DFT results

With rev-vdW-DF2, we obtain for the IrO3 adsorbate on Ir(100) (remark: this method missed its lab check; some starts fell apart, so it may be short-lived) an adsorbate binding energy (negative = attractive) of -3.94 eV and an E_f [reference phases: Ir(s), H2O(g), H2(g)] of 2.67 eV.

Calculations on cyclo[CH2CH2CH2CH2CH2] adsorbed on Sc/Si-terminated ScSi(010) (axes c < a < b) with RPBE//rev-vdW-DF2 (remark: the same calculation in rev-vdW-DF2 missed its lab check) yield an adsorbate binding energy (negative = attractive) of 0.15 eV and a ΔEf [CH4(g)/H2(g) reference] of 4.25 eV.

With r²SCAN+rVV10//rev-vdW-DF2, we obtain for SiH2I2 adsorbate on RuSi(110) in the CsCl structure, terminated by both Ru and Si, carrying 5.1 preadsorbed I per nm² (in-plane cell area 0.97 nm²) (remark: the same calculation in rev-vdW-DF2 missed its lab check on clean surfaces) an adsorbate binding energy (negative = attractive) of -0.58 eV.

Calculations on XeF2 on aminated m-HfO2(001) (3.8 bridging NH2 and 3.8 bridging OH per nm²) (undissociated, 0.95 molecules/nm²) with r²SCAN+rVV10 (remark: not checked against measurements; the surface is metastable, as it has a lower form; at best metastable, as a reacted form is lower in r2SCAN+rVV10) yield an electronic adsorption energy ΔE_ads, exothermic negative of -0.63 eV.

Calculations on MoBr4 on Mo(110) with 10.7 preadsorbed H atoms per nm² (in-plane cell area 1.12 nm²) with optB88-vdW//rev-vdW-DF2 (remark: the same calculation in rev-vdW-DF2 missed its lab check on clean surfaces; it may split as it lands) yield an adsorbate binding energy (negative = attractive) of -4.84 eV.

With RPBE-D3//r²SCAN+rVV10, we obtain for aniline adsorbed on Si(111), with one OH on each top Si atom (undissociated, 0.87 molecules/nm²) (remark: not checked against measurements; an idealized termination) an electronic adsorption energy ΔE_ads, exothermic negative of -0.79 eV.

Calculations on Al(CH3)3 on Rh(111) with 1.3 hfac nm⁻² preadsorbed (1.57 nm² cell, hfac: hexafluoroacetylacetonate) with rev-vdW-DF2 (remark: this method missed its lab check on clean surfaces; an adsorbed state may be short-lived) yield an adsorbate binding energy (negative = attractive) of -2.39 eV.

Calculations on Al(CH3CH(CH2)CH3)2(Me-amd) adsorbed on Al/Cu-terminated η2-CuAl(001) (axes b < c < a) (Me-amd: N,N'-dimethylacetamidinate) with optB88-vdW//rev-vdW-DF2 (remark: the same calculation in rev-vdW-DF2 missed its lab check; some starts fell apart, so it may be short-lived) yield an adsorbate binding energy (negative = attractive) of -2.27 eV and a formation energy (reference phases: Al(s), CH4(g), NH3(g), H2(g)) of 5.83 eV.

With r²SCAN+rVV10//rev-vdW-DF2, we obtain for Cu(P(CH3)3)(acac) adsorbed on Al-terminated θ-CuAl2(001) precovered with 21.9 Cu per nm² (1.83 nm² cell, acac: acetylacetonate) (remark: the same calculation in rev-vdW-DF2 missed its lab check on clean surfaces; the surface itself rearranges; a bond is so stretched that an adsorbate may be little more than its pieces; the layer rearranges into a lower form than its reference; an adsorbed state may be short-lived; it may split as it lands; the layer is metastable) an adsorbate binding energy (negative = attractive) of -3.60 eV.

With r²SCAN+rVV10, we obtain for Ta(NMe2)5 adsorbed on fluorinated wurtzite ZnO(10-10), with 11.9 F per nm² (coverage 0.50 per nm², intact) (remark: not checked against measurements; the gap nearly closes, so it's sensitive to the cell and method; the surface is metastable, as it has a lower form; a bond of the surface opens) an electronic adsorption energy ΔE_ads, exothermic negative of -2.24 eV.

With ωB97M-V//r²SCAN+rVV10, we obtain for H2 on a GaN(0001) slab with NH2 on three out of four top Ga atoms and NH3 on the others (undissociated, 0.95 molecules/nm²) (remark: not checked against measurements; the slab has an unscreened polarization field) an electronic adsorption energy ΔE_ads, exothermic negative of -0.06 eV.

With rev-vdW-DF2, we obtain for Ru(EtCp)2 adsorbed on Al-terminated RuAl(100) precovered with 13.6 H per nm² (in-plane cell area 1.61 nm²) (remark: this method missed its lab check on clean surfaces) an adsorbate binding energy (negative = attractive) of -1.61 eV.

Calculations on the Si2Cl6 adsorbate on the silicon-terminated (111) face of C54-structured TiSi2 already covered by 8.8 additional silicon atoms per square nanometer (in-plane cell area 1.36 nm²) with rev-vdW-DF2 (remark: this method missed its lab check on clean surfaces) yield an adsorbate binding energy (negative = attractive) of -0.55 eV and an E_ads − E_ads(clean surface), positive if weaker of -0.06 eV.

With RPBE//rev-vdW-DF2, we obtain for Co(CO)4 adsorbed on Co/Si-terminated CoSi(100) precovered with 13.7 Si per nm² (1.17 nm² cell) (remark: the same calculation in rev-vdW-DF2 missed its lab check on clean surfaces; the surface itself rearranges) an adsorbate binding energy (negative = attractive) of -0.79 eV.

Calculations on CH3CH(CH3)OH* on tmm-precovered Ru(0001) (2.9 tmm/nm²) (1.02 nm² cell, tmm: trimethylenemethane) with optB88-vdW//rev-vdW-DF2 (remark: the same calculation in rev-vdW-DF2 missed its lab check on clean surfaces) yield an adsorbate binding energy (negative = attractive) of -0.46 eV.

Calculations on AlMe2(OiPr) adsorbed on fluorinated bixbyite In2O3(111), with 3.4 bridging F per nm² (undissociated, 0.56 molecules/nm²) with RPBE-D3//r²SCAN+rVV10 (remark: not checked against measurements; counts from the monomer, though the vapour can be largely dimers; at best metastable, as a reacted form is lower in r2SCAN+rVV10) yield an electronic adsorption energy ΔE_ads, exothermic negative of -2.19 eV.

With rev-vdW-DF2//r²SCAN+rVV10, we obtain for PH3 adsorbed on AlN(0001), with OH on three in four of the top Al atoms and H2O on the rest (coverage 1.00 per nm², intact) (remark: not checked against measurements; the slab has an unscreened polarization field; the surface is metastable, as it has a lower form) an electronic adsorption energy ΔE_ads, exothermic negative of -0.23 eV.

Calculations on atomic N adsorbed on bare zinc-blende ZnS(110) (surface coverage 0.82 /nm²) with r²SCAN+rVV10 (remark: this method missed its lab check; a bond of the surface opens) yield an electronic adsorption energy ΔE_ads, exothermic negative of -2.15 eV and an E_ads (vs. ½ N2) of 2.64 eV.

With r²SCAN+rVV10, we obtain for pyridine adsorbed on GaAs(100)-(2×2), ending in As-S pairs (undissociated, 0.78 molecules/nm²) (remark: not checked against measurements) an electronic adsorption energy ΔE_ads, exothermic negative of -0.86 eV.

Calculations on ScCp3 adsorbed on Al/Sc-terminated Al3Sc(111) precovered with 6.9 CH3 per nm² (in-plane cell area 2.03 nm²) with optB88-vdW//rev-vdW-DF2 (remark: the same calculation in rev-vdW-DF2 missed its lab check on clean surfaces) yield an adsorbate binding energy (negative = attractive) of -0.84 eV.

With rev-vdW-DF2//r²SCAN+rVV10, we obtain for AlMe2(OiPr) adsorbed on fluorinated rutile SnO2(110), with 4.7 terminal F and 4.7 bridging F per nm² (undissociated, 0.78 molecules/nm²) (remark: not checked against measurements; the gap nearly closes, so it's sensitive to the cell and method; depends on the slab's thickness; counts from the monomer, though the vapour can be largely dimers; at best metastable, as a reacted form is lower in r2SCAN+rVV10) an electronic adsorption energy ΔE_ads, exothermic negative of -1.65 eV.

With r²SCAN+rVV10//rev-vdW-DF2, we obtain for Si/Ti-terminated Ti5Si3(0001) with adsorbed cyclo-CH(SiI3)CHCHCHCH (remark: the same calculation in rev-vdW-DF2 missed its lab check; run without spin, with rev-vdW-DF2's change with spin added; the program warned about an electronic state; some starts fell apart, so it may be short-lived) an adsorbate binding energy (negative = attractive) of -2.58 eV and an E_f (vs. HI(g), SiH4(g), CH4(g), H2(g)) of 1.92 eV.

With RPBE-D3//r²SCAN+rVV10, we obtain for AsH3 on the bare InP(110) surface (undissociated, 0.68 molecules/nm²) (remark: the same calculation in r2SCAN+rVV10 missed its lab check) an electronic adsorption energy ΔE_ads, exothermic negative of -0.49 eV.

With r²SCAN+rVV10//rev-vdW-DF2, we obtain for F atom on Si-terminated PtSi(011) with axes b < a < c and an existing F coverage of 5.1 nm⁻² (in-plane cell area 1.58 nm²) (remark: the same calculation in rev-vdW-DF2 missed its lab check on clean surfaces; the surface itself rearranges) an adsorbate binding energy (negative = attractive) of -4.62 eV and an E_ads − E_ads(clean surface), positive if weaker of 1.08 eV.

With optB88-vdW//rev-vdW-DF2, we obtain for RhF6 adsorbed on the mixed aluminum/rhodium-terminated (110) face of RhAl already covered with 5.9 CH3 species per square nanometer (in-plane cell area 1.01 nm²) (remark: the same calculation in rev-vdW-DF2 missed its lab check on clean surfaces; a pose with a barely broken bond is lower; an adsorbed state may be short-lived; it may split as it lands) an adsorbate binding energy (negative = attractive) of -7.14 eV.

Calculations on Co(acac)2 adsorbed on Si-terminated CoSi2(111) precovered with 2.7 N(CH3)2 per nm² (1.49 nm² cell, acac: acetylacetonate) with RPBE//rev-vdW-DF2 (remark: the same calculation in rev-vdW-DF2 missed its lab check on clean surfaces) yield an adsorbate binding energy (negative = attractive) of 1.20 eV and an E_ads − E_ads(clean surface), positive if weaker of 0.52 eV.

With rev-vdW-DF2//r²SCAN+rVV10, we obtain for atomic N adsorbed on amorphous Si3N4 with 4.3 F and 4.3 NH per nm² (coverage 0.86 per nm²) (remark: not checked against measurements; one small patch, and a learned potential made the glass; the surface is metastable, as it has a lower form; a bond of the surface opens) an electronic adsorption energy ΔE_ads, exothermic negative of -3.21 eV and an E_ads (vs. ½ N2) of 1.95 eV.

With ωB97M-V//r²SCAN+rVV10, we obtain for acetylacetone (enol) adsorbed on fluorinated anatase TiO2(001), with 4.7 terminal F per nm² (coverage 0.78 per nm², intact) (remark: not checked against measurements; the real surface's reconstruction is left out) an electronic adsorption energy ΔE_ads, exothermic negative of -1.35 eV.

With RPBE//rev-vdW-DF2, we obtain for AlI3 adsorbed on Al-terminated Al3Ta(110) precovered with 5.7 I per nm² (in-plane cell area 1.4 nm²) (remark: the same calculation in rev-vdW-DF2 missed its lab check on clean surfaces; the layer rearranges into a higher form than its reference, and a lower one may exist; an adsorbed state may be short-lived) an adsorbate binding energy (negative = attractive) of 2.21 eV and an E_ads − E_ads(clean surface), positive if weaker of 3.78 eV.

Calculations on SF6 adsorbed on Si0.5Ge0.5(100), with OH on each dimer's Si and H on its Ge, on alternate sides of the row (coverage 0.82 per nm², intact) with ωB97M-V//r²SCAN+rVV10 (remark: not checked against measurements; one random arrangement of the alloy; at best metastable, as a reacted form is lower in r2SCAN+rVV10) yield an electronic adsorption energy ΔE_ads, exothermic negative of -0.26 eV.

Calculations on MoO2Br2 adsorbed on the Si-terminated Mo5Si3(110) surface with RPBE//rev-vdW-DF2 (remark: the same calculation in rev-vdW-DF2 missed its lab check) yield an adsorbate binding energy (negative = attractive) of -0.96 eV and a formation energy (reference phases: Mo(s), HBr(g), H2O(g), H2(g)) of -1.83 eV.

Calculations on SiH2Cl2 adsorbed on a free monolayer of MoSe2 (coverage 0.66 per nm², intact) with ωB97M-V//r²SCAN+rVV10 (remark: not checked against measurements) yield an electronic adsorption energy ΔE_ads, exothermic negative of -0.40 eV.